Relaxed structures from a DFT study of the reaction O-H* + Si2Cl6 → O-Si(SiCl3)Cl2* + HCl (first ligand exchange; SiCl3 = trichlorosilyl) on hydroxylated monoclinic ZrO2(-111), with 4.5 bridging OH per nm²

They can include metastable forms, forms that only their symmetry keeps from distorting, and reference structures, such as a clean host or a free molecule. Many lattices were held, and may come from another functional. Learned potentials proposed many of the starting structures, and made any amorphous part.

A slab (6 Cl, 12 H, 78 O, 2 Si and 36 Zr atoms), relaxed in r2SCAN+rVV10 with the first 45 atoms held:
134
Lattice="11.9703 0 0 -4.9808 11.1149 0 0 0 30" pbc="T T F"
H 0.136 2.003 6.001
H 6.455 5.707 6.001
H 0.808 9.414 6
H 7.439 2.711 6.131
H 1.79 6.416 6.131
H -3.862 10.115 6.135
O -0.314 2.757 6.399
O 6.005 6.461 6.4
O 0.357 10.167 6.4
O 7.946 3.331 6.665
O 2.297 7.037 6.664
O -3.355 10.739 6.665
O 10.665 0.424 7.316
O 5.014 4.129 7.315
O -0.636 7.834 7.316
O 4.149 0.677 7.63
O 8.146 0.699 7.563
Zr 9.684 2.355 7.648
O -1.501 4.382 7.631
O 2.496 4.404 7.561
Zr 4.033 6.059 7.648
O -3.155 8.109 7.562
O 4.819 8.087 7.63
Zr -1.617 9.764 7.648
Zr 3.741 2.632 8.046
Zr -1.91 6.337 8.046
Zr 4.411 10.042 8.046
Zr 6.226 0.108 8.101
Zr 0.575 3.813 8.1
Zr 6.894 7.518 8.101
O 1.751 2.014 8.175
O 8.07 5.719 8.178
O 2.42 9.424 8.178
Zr 0.501 0.4 8.405
Zr 6.821 4.106 8.405
Zr 1.17 7.811 8.405
O 5.89 2.14 8.743
O 0.24 5.845 8.743
O 6.559 9.55 8.743
O -0.659 2.231 9.026
O 5.661 5.936 9.027
O 0.01 9.641 9.027
O 8.57 3.07 9.241
O 2.919 6.775 9.241
O -2.731 10.48 9.241
O 3.794 2.992 9.989
O -1.843 6.727 9.989
O 4.462 10.43 9.989
O 6.681 0.195 10.323
O 1.04 3.882 10.322
O 7.35 7.61 10.316
O 0.253 0.315 10.549
O 6.567 4.023 10.546
O 0.908 7.725 10.542
Zr 5.57 2.032 10.841
Zr -0.087 5.728 10.854
Zr 6.201 9.456 10.865
O -1.403 4.174 10.995
O 4.907 7.872 11.013
O 4.252 0.46 11.067
Zr -0.277 2.326 11.178
Zr 6.04 6.053 11.165
Zr 0.403 9.745 11.159
Zr 8.624 3.569 11.252
Zr 2.965 7.255 11.255
Zr -2.671 10.95 11.281
O 9.744 1.741 11.41
O 4.085 5.426 11.405
O -1.549 9.137 11.434
Zr 8.454 0.153 11.613
Zr 2.772 3.857 11.586
Zr -2.865 7.56 11.572
O 1.808 1.828 11.928
O 8.101 5.609 11.882
O 2.437 9.285 11.881
O 7.312 1.997 12.109
O 1.649 5.698 12.102
O -4.001 9.396 12.091
O 4.553 2.906 12.428
O -1.101 6.589 12.462
O 5.187 10.297 12.463
O -0.189 2.876 13.161
O 6.095 6.529 13.183
O 0.42 10.192 13.223
O 8.973 3.71 13.37
O 3.305 7.348 13.388
O -2.293 10.956 13.575
O 8.066 0.038 13.719
O 2.437 3.759 13.683
O -3.111 7.521 13.703
Zr 7.813 5.505 14.03
Zr 2.213 9.164 14.026
Zr 1.491 1.783 14.063
O 0.229 0.168 14.162
Zr 7.806 2.122 14.284
O 6.592 3.898 14.275
Zr 2.102 5.785 14.322
O 0.898 7.577 14.311
Zr -3.7 9.466 14.261
Zr 4.577 3.311 14.358
Zr -1.039 6.898 14.431
Zr 5.206 10.698 14.506
O 9.825 1.587 14.585
O 0.141 5.167 14.723
O 4.176 5.241 14.739
O 6.42 8.855 14.673
Zr 4.5 0.021 14.77
O 5.833 1.539 14.764
Zr -1.354 3.558 14.755
Zr 4.944 7.248 14.79
O 3.328 1.789 15.063
O -2.353 5.469 15.117
O 3.953 9.127 15.121
O -1.606 8.853 15.439
O 0.296 2.529 15.736
O 6.669 6.284 15.722
O 1.124 10.021 15.668
O 8.707 3.107 16.005
O 2.992 6.799 16.023
H -0.017 1.797 16.307
H 7.176 6.779 16.388
O -3.438 10.068 16.394
H 8.281 3.833 16.477
H 2.545 7.493 16.524
H 1.394 10.04 16.595
H -4.277 10.323 16.874
Si -2.099 9.184 16.991
Cl 5.825 11.032 17.054
Cl 3.865 0.07 17.448
Cl -0.176 6.306 17.589
Cl 8.518 7.672 17.808
Si -0.5 8.171 18.428
Cl 1.407 8.972 18.61
Cl -1.139 7.973 20.35

A slab (6 Cl, 12 H, 78 O, 2 Si and 36 Zr atoms), relaxed in r2SCAN+rVV10 with the first 45 atoms held:
134
Lattice="11.9703 0 0 -4.9808 11.1149 0 0 0 30" pbc="T T F"
H 0.136 2.003 6.001
H 6.455 5.707 6.001
H 0.808 9.414 6
H 7.439 2.711 6.131
H 1.79 6.416 6.131
H -3.862 10.115 6.135
O -0.314 2.757 6.399
O 6.005 6.461 6.4
O 0.357 10.167 6.4
O 7.946 3.331 6.665
O 2.297 7.037 6.664
O -3.355 10.739 6.665
O 10.665 0.424 7.316
O 5.014 4.129 7.315
O -0.636 7.834 7.316
O 4.149 0.677 7.63
O 8.146 0.699 7.563
Zr 9.684 2.355 7.648
O -1.501 4.382 7.631
O 2.496 4.404 7.561
Zr 4.033 6.059 7.648
O -3.155 8.109 7.562
O 4.819 8.087 7.63
Zr -1.617 9.764 7.648
Zr 3.741 2.632 8.046
Zr -1.91 6.337 8.046
Zr 4.411 10.042 8.046
Zr 6.226 0.108 8.101
Zr 0.575 3.813 8.1
Zr 6.894 7.518 8.101
O 1.751 2.014 8.175
O 8.07 5.719 8.178
O 2.42 9.424 8.178
Zr 0.501 0.4 8.405
Zr 6.821 4.106 8.405
Zr 1.17 7.811 8.405
O 5.89 2.14 8.743
O 0.24 5.845 8.743
O 6.559 9.55 8.743
O -0.659 2.231 9.026
O 5.661 5.936 9.027
O 0.01 9.641 9.027
O 8.57 3.07 9.241
O 2.919 6.775 9.241
O -2.731 10.48 9.241
O 3.792 3.002 9.985
O -1.852 6.722 10.004
O 4.473 10.428 9.977
O 6.669 0.194 10.307
O 1.029 3.89 10.33
O 7.367 7.603 10.319
O 6.571 4.032 10.548
O 0.905 7.726 10.542
O 0.25 0.307 10.551
Zr 5.558 2.034 10.838
Zr 6.239 9.435 10.84
Zr -0.105 5.745 10.875
O -1.403 4.171 11.026
O 4.918 7.876 10.997
O 4.247 0.459 11.07
Zr -0.28 2.327 11.176
Zr 6.046 6.055 11.169
Zr 2.971 7.266 11.246
Zr 0.398 9.743 11.163
Zr 8.619 3.562 11.261
Zr -2.677 10.941 11.29
O 9.74 1.73 11.407
O 4.092 5.435 11.409
O -1.553 9.137 11.426
Zr 8.423 0.162 11.56
Zr 2.77 3.87 11.577
Zr -2.849 7.563 11.618
O 1.797 1.832 11.915
O 8.113 5.601 11.915
O 2.446 9.292 11.854
O 7.299 1.994 12.088
O 1.655 5.711 12.096
O -4.005 9.385 12.125
O 4.538 2.909 12.415
O 5.191 10.288 12.414
O -1.097 6.614 12.504
O -0.233 2.8 13.191
O 6.115 6.572 13.178
O 0.427 10.172 13.22
O 8.986 3.638 13.379
O 3.316 7.369 13.376
O -2.306 10.963 13.551
O 8.091 0.048 13.653
O 2.419 3.759 13.663
O -3.081 7.547 13.771
Zr 1.509 1.77 14.041
Zr 7.811 5.487 14.043
Zr 2.214 9.166 14.014
O 0.224 0.169 14.211
O 6.588 3.89 14.222
Zr 7.794 2.093 14.301
Zr 4.577 3.304 14.343
Zr 2.09 5.794 14.293
O 0.894 7.582 14.28
Zr -3.651 9.481 14.368
Zr 5.218 10.674 14.351
Zr -1.053 6.942 14.518
O 5.831 1.538 14.742
O 0.136 5.166 14.699
O 4.165 5.241 14.708
O 9.822 1.514 14.774
Zr -1.358 3.536 14.772
Zr 4.945 7.25 14.785
O 6.434 8.891 14.774
Zr -0.502 11.101 14.795
O 3.317 1.796 15.047
O -2.341 5.426 15.076
O 3.98 9.169 15.114
O -1.611 9.062 15.528
O 1.2 10.03 15.637
O 0.374 2.561 15.743
O 6.618 6.233 15.707
O 8.646 3.136 16.009
O 3.01 6.824 15.992
H 7.151 6.758 16.338
O -3.403 10.293 16.396
H 0.852 2.96 16.478
H 8.21 3.867 16.465
H 2.56 7.506 16.508
H 1.397 10.011 16.582
H -4.022 10.728 16.997
Si -2.13 9.404 17.224
Cl -0.034 6.479 17.263
Cl 4.179 0.226 17.353
Cl -3.279 7.496 17.384
Si -0.446 8.207 18.403
Cl 1.463 9.019 18.655
Cl -3.007 10.1 19.132
Cl -0.946 7.497 20.241

A slab (6 Cl, 12 H, 78 O, 2 Si and 36 Zr atoms), relaxed in r2SCAN+rVV10 with the first 45 atoms held:
134
Lattice="11.9703 0 0 -4.9808 11.1149 0 0 0 30" pbc="T T F"
H 0.136 2.003 6.001
H 6.455 5.707 6.001
H 0.808 9.414 6
H 7.439 2.711 6.131
H 1.79 6.416 6.131
H -3.862 10.115 6.135
O -0.314 2.757 6.399
O 6.005 6.461 6.4
O 0.357 10.167 6.4
O 7.946 3.331 6.665
O 2.297 7.037 6.664
O -3.355 10.739 6.665
O 10.665 0.424 7.316
O 5.014 4.129 7.315
O -0.636 7.834 7.316
O 4.149 0.677 7.63
O 8.146 0.699 7.563
Zr 9.684 2.355 7.648
O -1.501 4.382 7.631
O 2.496 4.404 7.561
Zr 4.033 6.059 7.648
O -3.155 8.109 7.562
O 4.819 8.087 7.63
Zr -1.617 9.764 7.648
Zr 3.741 2.632 8.046
Zr -1.91 6.337 8.046
Zr 4.411 10.042 8.046
Zr 6.226 0.108 8.101
Zr 0.575 3.813 8.1
Zr 6.894 7.518 8.101
O 1.751 2.014 8.175
O 8.07 5.719 8.178
O 2.42 9.424 8.178
Zr 0.501 0.4 8.405
Zr 6.821 4.106 8.405
Zr 1.17 7.811 8.405
O 5.89 2.14 8.743
O 0.24 5.845 8.743
O 6.559 9.55 8.743
O -0.659 2.231 9.026
O 5.661 5.936 9.027
O 0.01 9.641 9.027
O 8.57 3.07 9.241
O 2.919 6.775 9.241
O -2.731 10.48 9.241
O 3.799 3.014 10.003
O -1.847 6.71 9.987
O 4.468 10.452 9.98
O 6.673 0.217 10.325
O 1.056 3.894 10.336
O 7.349 7.597 10.299
O 6.565 4.021 10.543
O 0.245 0.319 10.553
O 0.91 7.724 10.553
Zr -0.075 5.725 10.845
Zr 6.22 9.439 10.838
Zr 5.548 2.054 10.876
O 4.238 0.462 11.025
O -1.393 4.163 11
O 4.901 7.885 10.976
Zr -0.263 2.342 11.185
Zr 6.034 6.045 11.158
Zr 0.373 9.769 11.175
Zr 8.628 3.563 11.255
Zr 2.964 7.275 11.252
Zr -2.686 10.95 11.27
O 9.754 1.734 11.444
O 4.088 5.447 11.407
O -1.557 9.12 11.429
Zr 8.417 0.175 11.568
Zr 2.816 3.847 11.635
Zr -2.887 7.551 11.568
O 1.815 1.853 11.907
O 8.098 5.57 11.878
O 2.408 9.332 11.871
O 7.322 2.011 12.133
O 1.665 5.684 12.127
O -4.025 9.376 12.089
O -1.121 6.559 12.438
O 5.159 10.268 12.434
O 4.578 2.903 12.489
O 6.143 6.623 13.146
O -0.169 2.856 13.194
O 0.406 10.299 13.252
O 9.049 3.698 13.404
O 3.315 7.443 13.357
O -2.346 10.96 13.396
O 8.086 0.098 13.707
O -3.204 7.455 13.665
O 2.442 3.721 13.766
Zr 1.594 1.728 14.029
Zr 7.833 5.514 14.025
Zr 2.186 9.211 14.011
O 0.231 0.181 14.168
O 6.618 3.845 14.209
O 0.912 7.582 14.199
Zr 7.949 2.131 14.316
Zr 2.098 5.814 14.286
Zr -3.627 9.469 14.306
Zr -1.069 6.953 14.375
Zr 5.24 10.687 14.364
Zr 4.612 3.396 14.506
O 4.178 5.327 14.485
O 9.906 1.556 14.745
Zr 4.955 7.311 14.723
Zr -1.251 3.59 14.794
O 6.442 8.919 14.799
O 3.538 1.635 14.931
O 0.188 5.21 14.883
O -1.57 8.872 14.922
Zr -0.786 10.755 14.881
O -2.325 5.486 15.11
O 3.955 9.198 15.114
O 6.289 1.709 15.625
O 6.615 6.271 15.691
O 1.02 9.867 15.688
O 0.483 2.534 15.755
O 3.062 6.804 15.975
O -2.827 10.588 15.995
O 8.838 3.191 16.055
H 1.004 3.087 16.35
H 1.691 0.191 16.444
H 6.358 5.614 16.357
H 8.49 3.994 16.464
H 2.647 7.51 16.485
H 1.479 10.069 16.515
Cl 4.557 3.802 17.06
Si 6.381 1.579 17.238
Cl 7.941 0.174 17.534
Cl 4.691 0.508 17.838
Cl 7.481 4.991 18.462
Si 6.947 3.076 18.988
Cl 8.571 2.368 20.006
Cl 5.416 3.157 20.322

A slab (6 Cl, 12 H, 78 O, 2 Si and 36 Zr atoms), relaxed in r2SCAN+rVV10 with the first 45 atoms held:
134
Lattice="11.9703 0 0 -4.9808 11.1149 0 0 0 30" pbc="T T F"
H 0.136 2.003 6.001
H 6.455 5.707 6.001
H 0.808 9.414 6
H 7.439 2.711 6.131
H 1.79 6.416 6.131
H -3.862 10.115 6.135
O -0.314 2.757 6.399
O 6.005 6.461 6.4
O 0.357 10.167 6.4
O 7.946 3.331 6.665
O 2.297 7.037 6.664
O -3.355 10.739 6.665
O 10.665 0.424 7.316
O 5.014 4.129 7.315
O -0.636 7.834 7.316
O 4.149 0.677 7.63
O 8.146 0.699 7.563
Zr 9.684 2.355 7.648
O -1.501 4.382 7.631
O 2.496 4.404 7.561
Zr 4.033 6.059 7.648
O -3.155 8.109 7.562
O 4.819 8.087 7.63
Zr -1.617 9.764 7.648
Zr 3.741 2.632 8.046
Zr -1.91 6.337 8.046
Zr 4.411 10.042 8.046
Zr 6.226 0.108 8.101
Zr 0.575 3.813 8.1
Zr 6.894 7.518 8.101
O 1.751 2.014 8.175
O 8.07 5.719 8.178
O 2.42 9.424 8.178
Zr 0.501 0.4 8.405
Zr 6.821 4.106 8.405
Zr 1.17 7.811 8.405
O 5.89 2.14 8.743
O 0.24 5.845 8.743
O 6.559 9.55 8.743
O -0.659 2.231 9.026
O 5.661 5.936 9.027
O 0.01 9.641 9.027
O 8.57 3.07 9.241
O 2.919 6.775 9.241
O -2.731 10.48 9.241
O 3.796 3.018 9.99
O -1.853 6.723 9.999
O 4.476 10.458 9.965
O 6.67 0.199 10.301
O 1.033 3.887 10.335
O 7.362 7.601 10.314
O 0.25 0.31 10.549
O 6.582 4.046 10.549
O 0.904 7.721 10.541
Zr 5.556 2.045 10.837
Zr 6.23 9.437 10.832
Zr -0.099 5.733 10.865
O 4.251 0.471 11.047
O -1.404 4.163 11.014
O 4.91 7.866 10.963
Zr 0.39 9.746 11.148
Zr -0.265 2.316 11.205
Zr 6.039 6.063 11.167
Zr 2.97 7.259 11.245
Zr 8.627 3.568 11.26
Zr -2.681 10.971 11.295
O 9.749 1.723 11.449
O 4.095 5.438 11.434
O -1.545 9.144 11.419
Zr 8.41 0.164 11.545
Zr 2.76 3.853 11.604
Zr -2.841 7.576 11.611
O 1.816 1.856 11.931
O 8.109 5.624 11.933
O 2.428 9.291 11.854
O 7.297 2.008 12.09
O 1.655 5.707 12.109
O -4 9.367 12.086
O 4.565 2.926 12.429
O 5.075 10.179 12.385
O -1.105 6.599 12.478
O -0.196 2.898 13.193
O 6.122 6.626 13.2
O 0.45 10.219 13.211
O 8.985 3.658 13.376
O 3.325 7.381 13.382
O -2.237 10.954 13.478
O 8.092 0.077 13.666
O 0.132 0.2 13.663
O 2.438 3.767 13.705
O -3.034 7.653 13.805
Zr 7.811 5.527 14.042
Zr 2.22 9.184 14.001
Zr 1.466 1.729 14.13
Zr 7.82 2.123 14.301
O 6.607 3.933 14.278
Zr 2.103 5.797 14.307
O 0.908 7.617 14.273
Zr -3.71 9.614 14.279
Zr 5.214 10.716 14.287
Zr 4.591 3.332 14.352
Zr -1.033 6.956 14.473
Zr -1.343 3.586 14.75
O 0.141 5.203 14.711
O 4.195 5.277 14.742
Zr 4.49 0.024 14.757
O 9.852 1.535 14.779
O 5.876 1.554 14.796
Zr 4.938 7.293 14.791
O 6.434 8.994 14.807
O 3.375 1.796 14.997
O -2.363 5.467 15.047
O 3.974 9.196 15.104
O -1.39 9.099 15.558
O 1.183 10.019 15.715
O 1.315 0.052 15.761
O 0.33 2.63 15.757
O 6.704 6.369 15.757
O 8.674 3.147 16.02
O 2.993 6.85 15.998
H 0.211 1.935 16.416
H 7.209 6.9 16.386
H 1.695 10.498 16.381
H 1.923 0.092 16.515
H 8.219 3.88 16.451
H 2.53 7.533 16.499
Cl -0.715 6.805 17.163
Si -1.12 8.98 17.198
Cl 3.87 0.252 17.397
Cl -2.993 8.823 18.095
Cl 1.928 10.841 18.634
Si 0.598 9.267 18.837
Cl 1.836 7.654 19.087
Cl -0.397 9.576 20.592

A slab (6 Cl, 12 H, 78 O, 2 Si and 36 Zr atoms), relaxed in r2SCAN+rVV10 with the first 45 atoms held:
134
Lattice="11.9703 0 0 -4.9808 11.1149 0 0 0 30" pbc="T T F"
H 0.136 2.003 6.001
H 6.455 5.707 6.001
H 0.808 9.414 6
H 7.439 2.71 6.131
H 1.79 6.416 6.131
H -3.862 10.115 6.135
O -0.314 2.757 6.399
O 6.005 6.461 6.4
O 0.357 10.167 6.4
O 7.946 3.331 6.665
O 2.297 7.037 6.664
O -3.355 10.739 6.665
O 10.665 0.424 7.316
O 5.014 4.129 7.315
O -0.636 7.834 7.316
O 4.15 0.677 7.63
O 8.146 0.699 7.563
Zr 9.684 2.355 7.648
O -1.501 4.382 7.631
O 2.496 4.404 7.561
Zr 4.033 6.059 7.648
O -3.154 8.109 7.562
O 4.819 8.087 7.63
Zr -1.617 9.764 7.648
Zr 3.741 2.632 8.046
Zr -1.91 6.337 8.046
Zr 4.411 10.042 8.046
Zr 6.226 0.108 8.101
Zr 0.575 3.813 8.1
Zr 6.894 7.518 8.101
O 1.75 2.014 8.175
O 8.07 5.719 8.178
O 2.42 9.424 8.178
Zr 0.501 0.4 8.405
Zr 6.821 4.106 8.405
Zr 1.17 7.811 8.405
O 5.89 2.14 8.743
O 0.24 5.845 8.743
O 6.559 9.55 8.743
O -0.659 2.231 9.026
O 5.661 5.936 9.027
O 0.01 9.641 9.027
O 8.57 3.07 9.241
O 2.919 6.775 9.241
O -2.731 10.48 9.24
O 3.797 3.013 9.991
O -1.85 6.721 9.988
O 4.467 10.424 9.991
O 6.687 0.196 10.321
O 1.035 3.901 10.318
O 7.353 7.609 10.318
O 0.242 0.315 10.546
O 6.56 4.018 10.547
O 0.912 7.724 10.548
Zr 5.56 2.03 10.846
Zr -0.086 5.735 10.844
Zr 6.23 9.443 10.848
O 4.247 0.463 11.012
O -1.406 4.168 11.008
O 4.916 7.873 11.016
Zr -0.286 2.341 11.171
Zr 6.036 6.046 11.174
Zr 0.389 9.749 11.173
Zr 8.617 3.556 11.261
Zr 2.97 7.259 11.267
Zr -2.681 10.967 11.263
O 9.74 1.727 11.422
O 4.09 5.429 11.423
O -1.558 9.137 11.423
Zr 8.427 0.156 11.593
Zr 2.773 3.862 11.589
Zr -2.876 7.568 11.584
O 1.776 1.875 11.887
O 8.093 5.583 11.878
O 2.446 9.283 11.89
O 7.303 1.992 12.117
O 1.652 5.698 12.115
O -3.998 9.406 12.112
O 4.538 2.88 12.446
O -1.115 6.58 12.441
O 5.206 10.288 12.45
O -0.218 2.846 13.194
O 6.088 6.531 13.203
O 0.44 10.244 13.198
O 8.989 3.673 13.393
O 3.349 7.366 13.407
O -2.31 11.073 13.399
O 8.088 0.041 13.701
O 2.448 3.754 13.697
O -3.205 7.457 13.688
Zr 1.523 1.781 14.026
Zr 7.844 5.485 14.019
Zr 2.193 9.189 14.03
O 0.933 7.585 14.247
O 0.266 0.178 14.266
Zr 7.763 2.086 14.323
O 6.587 3.878 14.264
Zr 2.112 5.789 14.333
Zr -3.538 9.494 14.325
Zr 4.598 3.26 14.387
Zr -1.054 6.965 14.38
Zr 5.265 10.669 14.397
O 9.836 1.532 14.746
Zr -1.355 3.549 14.781
O 4.188 5.22 14.82
Zr 4.97 7.244 14.806
O -1.467 8.925 14.799
O 6.51 8.888 14.846
Zr -0.686 10.951 14.79
O 5.837 1.49 14.871
O 0.189 5.197 14.872
O 3.317 1.762 15.126
O -2.33 5.469 15.123
O 3.988 9.17 15.139
O 0.377 2.557 15.774
O 6.731 6.255 15.761
O 1.049 9.97 15.765
O 8.664 3.127 16.034
O 2.969 6.841 16.038
O -2.656 10.544 16.036
H 0.887 3.192 16.291
H 7.248 6.892 16.268
H 1.569 10.603 16.274
H 1.871 0.183 16.432
H 8.213 3.88 16.436
H 2.514 7.593 16.437
Cl 10.805 0.082 17.4
Cl 5.467 7.931 18.136
Cl 2.908 10.01 18.523
Si 4.93 9.832 18.627
Si 5.632 10.27 20.801
Cl -4.317 10.093 20.89
Cl 10.063 1.044 21.307
Cl 4.763 8.937 22.064

A slab (6 Cl, 12 H, 78 O, 2 Si and 36 Zr atoms), relaxed in r2SCAN+rVV10 with the first 45 atoms held:
134
Lattice="11.9703 0 0 -4.9808 11.1149 0 0 0 30" pbc="T T F"
H 0.136 2.003 6.001
H 6.455 5.707 6.001
H 0.808 9.414 6
H 7.439 2.711 6.131
H 1.79 6.416 6.131
H -3.862 10.115 6.135
O -0.314 2.757 6.399
O 6.005 6.461 6.4
O 0.357 10.167 6.4
O 7.946 3.331 6.665
O 2.297 7.037 6.664
O -3.355 10.739 6.665
O 10.665 0.424 7.316
O 5.014 4.129 7.315
O -0.636 7.834 7.316
O 4.149 0.677 7.63
O 8.146 0.699 7.563
Zr 9.684 2.355 7.648
O -1.501 4.382 7.631
O 2.496 4.404 7.561
Zr 4.033 6.059 7.648
O -3.155 8.109 7.562
O 4.819 8.087 7.63
Zr -1.617 9.764 7.648
Zr 3.741 2.632 8.046
Zr -1.91 6.337 8.046
Zr 4.411 10.042 8.046
Zr 6.226 0.108 8.101
Zr 0.575 3.813 8.1
Zr 6.894 7.518 8.101
O 1.751 2.014 8.175
O 8.07 5.719 8.178
O 2.42 9.424 8.178
Zr 0.501 0.4 8.405
Zr 6.821 4.106 8.405
Zr 1.17 7.811 8.405
O 5.89 2.14 8.743
O 0.24 5.845 8.743
O 6.559 9.55 8.743
O -0.659 2.231 9.026
O 5.661 5.936 9.027
O 0.01 9.641 9.027
O 8.57 3.07 9.241
O 2.919 6.775 9.241
O -2.731 10.48 9.241
O 3.804 3.021 9.999
O -1.843 6.738 9.971
O 4.464 10.419 9.989
O 6.684 0.185 10.328
O 1.042 3.9 10.316
O 7.337 7.611 10.305
O 0.248 0.326 10.545
O 6.553 4.017 10.545
O 0.923 7.723 10.552
Zr -0.091 5.732 10.836
Zr 6.228 9.45 10.842
Zr 5.551 2.034 10.871
O 4.246 0.466 11.009
O -1.409 4.168 10.987
O 4.912 7.876 11.052
Zr -0.283 2.348 11.165
Zr 8.615 3.554 11.249
Zr 6.046 6.042 11.16
Zr 0.397 9.742 11.186
Zr 2.973 7.253 11.289
Zr -2.679 10.977 11.259
O 9.739 1.725 11.413
O 4.097 5.439 11.446
O -1.55 9.144 11.428
Zr 8.419 0.159 11.588
Zr 2.794 3.857 11.6
Zr -2.88 7.579 11.554
O 8.1 5.589 11.84
O 1.788 1.894 11.902
O 2.469 9.259 11.923
O 7.3 1.994 12.108
O 1.651 5.685 12.107
O -4 9.413 12.09
O -1.157 6.564 12.398
O 5.207 10.308 12.436
O 4.547 2.891 12.498
O -0.216 2.858 13.174
O 6.1 6.516 13.195
O 0.468 10.296 13.193
O 8.973 3.657 13.373
O -2.311 11.058 13.381
O 3.36 7.303 13.559
O 8.086 0.053 13.689
O 2.537 3.835 13.73
O -3.195 7.475 13.65
Zr 1.497 1.797 14.032
Zr 7.88 5.469 13.991
O 0.878 7.599 14.022
Zr 2.192 9.194 14.07
O 0.273 0.197 14.241
O 6.545 3.904 14.226
Zr 7.737 2.095 14.32
Zr 1.977 5.791 14.301
Zr -1.097 6.984 14.331
Zr -3.492 9.518 14.306
Zr 5.25 10.728 14.366
Zr 4.601 3.25 14.489
O 9.818 1.548 14.749
O 0.115 5.195 14.711
O 5.798 1.522 14.808
Zr -1.372 3.555 14.777
Zr 5.173 7.424 14.782
O -1.463 8.938 14.783
O 6.517 8.967 14.771
Zr -0.677 10.965 14.774
O 3.315 1.741 15.063
O -2.322 5.463 15.092
O 4.018 9.205 15.124
O 3.937 5.319 15.393
O 6.922 6.385 15.612
O 0.329 2.574 15.706
O 1.046 10 15.728
O 8.622 3.144 15.996
O -2.636 10.562 16.015
H 0.874 3.094 16.327
H 1.91 0.187 16.457
H 8.147 3.827 16.485
H 6.831 6.007 16.494
H 1.006 9.418 16.496
Cl 1.874 6.931 16.706
O 4.802 6.998 16.904
Si 3.92 5.485 17.113
Cl 5.627 4.105 17.344
Cl 2.509 3.752 17.388
H 4.648 7.662 17.598
Si 3.523 5.949 19.419
Cl 4.11 7.93 19.764
Cl 1.585 5.85 20.049
Cl 4.626 4.787 20.685

A slab (5 Cl, 11 H, 78 O, 2 Si and 36 Zr atoms), relaxed in r2SCAN+rVV10 with the first 45 atoms held:
132
Lattice="11.9703 0 0 -4.9808 11.1149 0 0 0 30" pbc="T T F"
H 0.136 2.003 6.001
H 6.455 5.707 6.001
H 0.808 9.414 6
H 7.439 2.711 6.131
H 1.79 6.416 6.131
H -3.862 10.115 6.135
O -0.314 2.757 6.399
O 6.005 6.461 6.4
O 0.357 10.167 6.4
O 7.946 3.331 6.665
O 2.297 7.037 6.664
O -3.355 10.739 6.665
O 10.665 0.424 7.316
O 5.014 4.129 7.315
O -0.636 7.834 7.316
O 4.149 0.677 7.63
O 8.146 0.699 7.563
Zr 9.684 2.355 7.648
O -1.501 4.382 7.631
O 2.496 4.404 7.561
Zr 4.033 6.059 7.648
O -3.155 8.109 7.562
O 4.819 8.087 7.63
Zr -1.617 9.764 7.648
Zr 3.741 2.632 8.046
Zr -1.91 6.337 8.046
Zr 4.411 10.042 8.046
Zr 6.226 0.108 8.101
Zr 0.575 3.813 8.1
Zr 6.894 7.518 8.101
O 1.751 2.014 8.175
O 8.07 5.719 8.178
O 2.42 9.424 8.178
Zr 0.501 0.4 8.405
Zr 6.821 4.106 8.405
Zr 1.17 7.811 8.405
O 5.89 2.14 8.743
O 0.24 5.845 8.743
O 6.559 9.55 8.743
O -0.659 2.231 9.026
O 5.661 5.936 9.027
O 0.01 9.641 9.027
O 8.57 3.07 9.241
O 2.919 6.775 9.241
O -2.731 10.48 9.241
O 3.799 2.997 9.998
O -1.84 6.754 9.972
O 4.457 10.427 9.986
O 6.675 0.199 10.325
O 1.037 3.891 10.323
O 7.342 7.595 10.294
O 0.252 0.33 10.543
O 6.555 4.008 10.542
O 0.913 7.724 10.541
Zr -0.1 5.742 10.848
Zr 6.229 9.452 10.842
Zr 5.554 2.024 10.861
O -1.407 4.166 10.977
O 4.928 7.874 11.045
O 4.243 0.458 11.065
Zr 6.045 6.029 11.135
Zr -0.284 2.343 11.172
Zr 8.622 3.555 11.248
Zr 0.401 9.739 11.185
Zr 2.976 7.272 11.259
Zr -2.687 10.952 11.293
O 9.739 1.741 11.411
O 4.09 5.438 11.422
O -1.54 9.137 11.475
Zr 8.425 0.154 11.604
Zr 2.78 3.856 11.587
Zr -2.889 7.573 11.557
O 8.095 5.589 11.846
O 1.786 1.858 11.924
O 2.467 9.284 11.872
O 7.305 1.989 12.131
O 1.67 5.696 12.082
O -4.004 9.405 12.058
O -1.207 6.514 12.416
O 5.23 10.371 12.416
O 4.557 2.917 12.468
O -0.198 2.889 13.196
O 6.09 6.411 13.187
O 0.512 10.3 13.209
O 8.979 3.688 13.374
O 3.401 7.423 13.452
O -2.35 11.06 13.532
O 8.118 0.001 13.725
O 2.467 3.794 13.693
O -3.201 7.471 13.673
O 0.812 7.636 13.757
Zr 7.898 5.463 14.003
Zr 2.132 9.124 14.038
Zr 1.52 1.799 14.063
Zr 7.771 2.101 14.319
O 6.585 3.903 14.327
Zr 2.047 5.83 14.252
Zr -1.084 7.06 14.34
O 0.273 0.174 14.375
Zr 4.58 3.316 14.419
Zr -3.58 9.432 14.406
Zr 5.288 10.74 14.366
O 6.321 8.847 14.521
O 9.847 1.595 14.647
Zr 5.099 7.176 14.73
O 5.821 1.531 14.798
Zr -1.345 3.596 14.78
Zr -0.585 11.039 14.779
O 0.189 5.339 14.861
O -1.462 9.025 14.866
O 4.102 5.291 14.982
O 3.304 1.793 15.124
O -2.298 5.49 15.087
O 3.962 9.226 15.331
O 0.366 2.646 15.735
O 6.862 6.328 15.712
O 1.21 10.01 15.739
O 2.352 7.264 15.818
O 8.715 3.152 16.006
H 7.37 6.983 16.216
O -3.683 9.273 16.385
H 8.265 3.872 16.466
H 0.795 2.897 16.558
H 1.809 7.198 16.615
H 7.499 9.503 16.888
Si 3.738 9.353 16.966
Cl 5.217 10.863 17.307
Si 1.445 10.07 17.358
Cl -0.792 10.915 17.388
Cl 4.752 7.668 17.712
Cl 7.006 0.669 18.361
Cl 0.86 8.446 18.52
